DFT results

* non-crystalline InGaZnO4 formed by cooling at 270 kelvin per picosecond, Zn atom (bonded to 4 O; 2.56 Å from the defect) at interstitial H (charge -1; as a hydroxyl; nearest metals Zn at 2.6 Å, Zn at 2.7 Å, Zn at 2.8 Å, In at 2.9 Å and In at 3.3 Å): HSE06 on r2SCAN geometries (remark: such values missed their lab check; a learned potential made the glass; metals trap two of the electrons, and in HSE06 such forms are almost never as stable as charge +1; includes a lasting rearrangement of the glass) C_Q (e²qQ/h) of ⁶⁷Zn 33.5 MHz
* amorphous ternary oxide containing indium and zinc in a mole ratio of 1 to 5, Zn atom (bonded to 4 O at 1.92 to 2.02 Å), defect-free quenched configuration #1: DFT (r2SCAN) (remark: such values missed their lab check; a learned potential made the glass) C_Q (e²qQ/h) of ⁶⁷Zn -17.4 MHz, asymmetry parameter η of the electric field gradient tensor 0.28
* a-In–Ga–Zn–O with cation ratio In:Ga:Zn = 5:1:6, Zn atom (bonded to 4 O at 1.90 to 2.06 Å) (the higher in coupling of 2 such), defect-free quenched configuration #2: LAK on r2SCAN geometries (remark: such values missed their lab check; a learned potential made the glass) C_Q (e²qQ/h) of ⁶⁷Zn 21.8 MHz
* amorphous In-Ga-Zn oxide (In:Ga:Zn = 1:1:2), Zn atom (bonded to 4 O; 2.87 Å from the defect) at an O vacancy holding one H (charge +1; as H on metal; the missing O was bonded to 1 In, 1 Ga and 2 Zn; nearest metals Zn at 1.6 Å, In at 2.0 Å, Ga at 2.5 Å, Zn at 3.1 Å and Zn at 3.3 Å): DFT (r2SCAN) (remark: such values missed their lab check; a learned potential made the glass; includes a lasting rearrangement of the glass) C_Q (e²qQ/h) of ⁶⁷Zn -34.6 MHz, asymmetry parameter η of the electric field gradient tensor 0.26
* amorphous In-Zn oxide (In:Zn = 1:2), Zn atom (bonded to 4 O; 2.98 Å from the defect) (the lower in coupling of 2 such) at an O vacancy (charge 0; the missing O was bonded to 2 In and 2 Zn; nearest metals In at 1.5 Å, Zn at 1.9 Å, In at 2.6 Å, Zn at 3.0 Å and Zn at 3.0 Å): HSE06 on r2SCAN geometries (remark: such values missed their lab check; a learned potential made the glass) C_Q (e²qQ/h) of ⁶⁷Zn 17.2 MHz
* a-In–Ga–Zn–O with cation ratio In:Ga:Zn = 1:3:6, Zn atom (bonded to 4 O; 3.81 Å from the defect) at an O vacancy (charge 0; the missing O was bonded to 1 Ga and 2 Zn; nearest metals Ga at 1.5 Å, Zn at 1.6 Å, Zn at 2.6 Å, Ga at 2.9 Å and Zn at 3.7 Å): HSE06 on r2SCAN geometries (remark: such values missed their lab check; a learned potential made the glass; includes a lasting rearrangement of the glass) C_Q (e²qQ/h) of ⁶⁷Zn 17.2 MHz
* amorphous Ga-Zn oxide (Ga:Zn = 1:2), Zn atom (bonded to 3 O; to 4 O without the defect; 1.63 Å from the defect) at an O vacancy holding one H (charge -1; as H on metal; the missing O was bonded to 4 Zn; nearest metals Zn at 1.6 Å, Zn at 1.8 Å, Zn at 1.9 Å, Zn at 2.1 Å and Zn at 2.9 Å): LAK on r2SCAN geometries (remark: such values missed their lab check; a learned potential made the glass; it may ionize in a larger cell; metals trap two of the electrons, and in HSE06 such forms are almost never as stable as charge +1) C_Q (e²qQ/h) of ⁶⁷Zn -14.1 MHz
* amorphous ternary oxide containing gallium and zinc in a mole ratio of 1 to 5, Zn atom (bonded to 4 O; 3.47 Å from the defect) at an O vacancy (charge 0; the missing O was bonded to 4 Zn; nearest metals Zn at 1.4 Å, Zn at 1.9 Å, Zn at 1.9 Å, Ga at 3.3 Å and Zn at 3.5 Å): HSE06 on r2SCAN geometries (remark: such values missed their lab check; a learned potential made the glass) C_Q (e²qQ/h) of ⁶⁷Zn 15.9 MHz
* a-In–Ga–Zn–O with cation ratio In:Ga:Zn = 1:3:2, Zn atom (bonded to 4 O; 3.58 Å from the defect) at an O vacancy (charge +2; the missing O was bonded to 2 In, 1 Ga and 1 Zn; nearest metals In at 2.1 Å, Ga at 2.2 Å, Zn at 2.5 Å, Zn at 3.6 Å and In at 3.6 Å): HSE06 on r2SCAN geometries (remark: such values missed their lab check; a learned potential made the glass) C_Q (e²qQ/h) of ⁶⁷Zn 23.7 MHz
* amorphous In-Ga-Zn oxide (In:Ga:Zn = 3:1:1), Zn atom (neighbours O at 1.93, 1.96, 2.00 and 2.09 Å; nearest metal In at 2.90 Å; 2.22 Å from the defect) at an O vacancy (charge +2; the missing O was bonded to 2 In and 2 Zn; nearest metals Zn at 2.2 Å, Zn at 2.7 Å, In at 2.9 Å, Ga at 3.1 Å and Ga at 3.1 Å): HSE06 on r2SCAN geometries (remark: such values missed their lab check; a learned potential made the glass) C_Q (e²qQ/h) of ⁶⁷Zn 51.5 MHz, asymmetry parameter η of the electric field gradient tensor 0.27
* a-In–Ga–Zn–O with cation ratio In:Ga:Zn = 1:1:4, Zn atom (bonded to 4 O; 2.81 Å from the defect) at an O vacancy holding one H (charge -1; as H on metal; the missing O was bonded to 4 Zn; nearest metals Zn at 1.9 Å, Zn at 2.1 Å, Zn at 2.1 Å, Zn at 2.8 Å and Zn at 3.0 Å): LAK on r2SCAN geometries (remark: such values missed their lab check; a learned potential made the glass; it may ionize in a larger cell; metals trap two of the electrons, and in HSE06 such forms are almost never as stable as charge +1) C_Q (e²qQ/h) of ⁶⁷Zn 20.7 MHz
* amorphous In-Zn oxide (In:Zn = 1:1), Zn atom (bonded to 4 O; to 5 O without the defect; 2.64 Å from the defect) at an O vacancy holding one H (charge +1; as H on metal; the missing O was bonded to 1 In and 3 Zn; nearest metals Zn at 1.9 Å, In at 1.9 Å, Zn at 2.1 Å, Zn at 2.6 Å and Zn at 3.3 Å): LAK on r2SCAN geometries (remark: such values missed their lab check; a learned potential made the glass) C_Q (e²qQ/h) of ⁶⁷Zn 21.6 MHz
* a-In–Ga–Zn–O with cation ratio In:Ga:Zn = 2:1:1, Zn atom (bonded to 4 O; 3.72 Å from the defect) at an O vacancy (charge 0; the missing O was bonded to 1 In, 1 Ga and 2 Zn; nearest metals In at 1.5 Å, Ga at 1.8 Å, Zn at 1.8 Å, Zn at 2.8 Å and Ga at 3.7 Å): DFT (r2SCAN) (remark: such values missed their lab check; a learned potential made the glass) C_Q (e²qQ/h) of ⁶⁷Zn 30.5 MHz, asymmetry parameter η of the electric field gradient tensor 0.05
* a-In–Ga–Zn–O with cation ratio In:Ga:Zn = 2:1:3, Zn atom (bonded to 4 O; 3.49 Å from the defect) at interstitial H (charge +1; as a hydroxyl; nearest metals Zn at 2.5 Å, Zn at 2.5 Å, In at 2.7 Å, Zn at 2.7 Å and In at 3.0 Å): HSE06 on r2SCAN geometries (remark: such values missed their lab check; a learned potential made the glass) C_Q (e²qQ/h) of ⁶⁷Zn -11.0 MHz
* amorphous In-Zn oxide (In:Zn = 1:3), Zn atom (bonded to 4 O; 3.24 Å from the defect) at an O vacancy (charge 0; the missing O was bonded to 2 In and 2 Zn; nearest metals In at 1.4 Å, Zn at 2.1 Å, In at 2.7 Å, Zn at 3.2 Å and Zn at 3.3 Å): DFT (r2SCAN) (remark: such values missed their lab check; a learned potential made the glass; includes a lasting rearrangement of the glass) C_Q (e²qQ/h) of ⁶⁷Zn 15.1 MHz, asymmetry parameter η of the electric field gradient tensor 0.43
* amorphous ternary oxide containing gallium and zinc in a mole ratio of 1 to 1, Zn atom (bonded to 4 O; 3.02 Å from the defect) at an O vacancy holding one H (charge +1; as H on metal; the missing O was bonded to 2 Ga and 2 Zn; nearest metals Zn at 1.8 Å, Zn at 2.0 Å, Ga at 2.5 Å, Zn at 3.0 Å and Ga at 3.0 Å): DFT (r2SCAN) (remark: such values missed their lab check; a learned potential made the glass) C_Q (e²qQ/h) of ⁶⁷Zn 24.8 MHz, asymmetry parameter η of the electric field gradient tensor 0.35
* a-In–Ga–Zn–O with cation ratio In:Ga:Zn = 4:2:3, Zn atom (bonded to 4 O at 1.95 to 2.01 Å), defect-free quenched configuration #5: r2SCAN with semicore states (remark: such values missed their lab check; a learned potential made the glass) C_Q (e²qQ/h) of ⁶⁷Zn 30.1 MHz
* a-In–Ga–Zn–O with cation ratio In:Ga:Zn = 2:2:1, Zn atom (bonded to 4 O at 1.91 to 2.12 Å), defect-free quenched configuration #3: DFT (r2SCAN) (remark: such values missed their lab check; a learned potential made the glass) C_Q (e²qQ/h) of ⁶⁷Zn 20.9 MHz, asymmetry parameter η of the electric field gradient tensor 0.65